DFT-r2SCAN predicts that Cd₂Rh₄CoSiB₂ (P4/mbm, No. 127) has a formation energy of -0.4 eV/atom.
DFT-r2SCAN gives MgTlLiNaSbSe₄ (R3m, No. 160) a calculated band gap Eg of 0.9 eV.
DFT-HSE06 predicts that BeCu₂SiTe₄ (I4̄, No. 82) has a calculated direct gap Eg^dir of 1.78 eV, a calculated fundamental gap including spin–orbit effects of 1.27 eV, a density ρ of 5.57 g/cm³ and an energy above the convex hull of competing phases of -13 meV per atom.
the study of a defect (r2SCAN+rVV10, against HSE06's band edges, with one trapped carrier's self-interaction removed) gives substitutional tellurium on the iodine site in SnGe₂I₆ (Fdd2, No. 43) an energy of formation of the defect with the Fermi energy at the gap centre, in the growth limit that favours it of -0.24 eV.
DFT-r2SCAN gives LiZn2Be2AlS6 (Pna21) a calculated band gap Eg of 4.1 eV.
r2SCAN+U predicts that VMg₂F₆ (P4₂/mnm, No. 136) has a modulus of rigidity of 46 GPa and a Young's modulus of 120 GPa.
r2SCAN+rVV10 gives CaO₄ (I4₁/amd, No. 141) a formation energy of -1.2 eV/atom.
DFT-r2SCAN gives Al₃YC₃ (P6₃/mmc, No. 194) a density ρ of 3.91 g/cm³, an energy above the convex hull of competing phases of -79 meV per atom and a cohesion energy of 5.83 eV/atom.
DFT-r2SCAN predicts that a neutral tellurium-site vacancy in Ca₄SiTe₂ (Pnma, No. 62) (Te-rich) has a formation energy of 3.7 eV.
DFT-r2SCAN predicts that Hg₆Zr₆C₅ (P3̄m1, No. 164) has a formation energy of -0.6 eV/atom.
r2SCAN+rVV10 gives Ga₅AgSe₈ (P1, No. 1) a density ρ of 5.29 g/cm³, an energy above the convex hull of competing phases of 9 meV per atom and a cohesion energy of 3.48 eV/atom.
DFT-r2SCAN gives the (10-12) surface of Y3Pt8Al19 (P63/mmc) a surface energy per unit area of 1.6 J m-2.
r2SCAN+rVV10 gives SnSe₂O₈ (P3̄, No. 147) an electron density-of-states effective mass of 0.50 m_e, a density of states effective mass of holes mdh of 10.28 m_e, a smallest splitting between the lowest and next conduction bands near the conduction band minimum of 2.10 eV, a smallest principal value of the conduction-band effective mass tensor of 0.51 m_e, an electron effective mass in the heaviest direction of 0.52 m_e and an energy separation between the CBM and the opposite-spin conduction band edge of 0.00 eV.
HSE06+D3 gives CsZn2AlTe4 (P3221) a calculated direct gap Eg^dir of 2.11 eV, a calculated fundamental gap including spin–orbit effects of 1.84 eV, a density ρ of 5.37 g/cm³ and an energy above the convex hull of competing phases of 98 meV per atom.
DFT-r2SCAN predicts that ScY₃O₆ (R3, No. 146) has a total magnetic moment per atom of 0.0 μ_B/atom.
G0W0 with spin-orbit coupling predicts that NaLiBi2Se4 (R-3m) has a calculated band gap Eg of 1.2 eV.
r2SCAN+rVV10 predicts that the (001) surface of CuMg2N2 (I4/mmm) has a surface energy per unit area of 1.2 J m-2.
DFT-HSE06 predicts that ULa₂O₆ (Cc, No. 9) has a calculated direct gap Eg^dir of 3.63 eV.
DFT-r2SCAN gives AlTi₅Sb₃ (Cmcm, No. 63) a modulus of rigidity of 64 GPa and a Young's modulus of 161 GPa.
DFT-r2SCAN predicts that KLa3Hf4Sb2Te2O24 (P-3) has a modulus of rigidity of 42 GPa and a Young's modulus of 109 GPa.
DFT-r2SCAN predicts that Zn₃BN₃ (P6₃/m, No. 176) has a total magnetic moment per atom of 0.0 μ_B/atom.
r2SCAN+rVV10 gives Al₄ScRbCTeSe₅(010) (Cm, No. 8) an ionization potential of 5.7 eV.
DFT-r2SCAN predicts that Sn₃Ni₅Li (Cmcm, No. 63) has an atomic volume of 14 Å³ per atom.
DFT-r2SCAN gives Zn₂Hg₂Ta₈C₇ (P3̄m1, No. 164) a density ρ of 13.74 g/cm³, a cohesion energy of 6.88 eV/atom and a DOS(EF) of 0.274 per eV per atom.